Simulation summary

compound	symmetry	system	lab value	theory	electron affinity [eV]
TlI	Cmcm	(111) surface, ending in I over Tl, from the bulk band edges	TlI (Cmcm): electron affinity 3 eV	HSE	3.3
Rb$_2$VO(P$_2$O$_7$)	P2$_1$2$_1$2$_1$	(001)-oriented surface, O-terminated, with O and O beneath, from the bulk band edges	-	HSE	2.2
beta-molybdic anhydride (110)	P2$_1$/c	terminated by 2 O, with Mo$_2$O$_3$ beneath, from the bulk band edges	MoO3 (Pnma): electron affinity 6.4 eV	r²SCAN	5.9
Ag3AsS4	I-42m	(001) surface, ending in half a plane of Ag over 2 S, from the bulk band edges	-	r²SCAN	4.7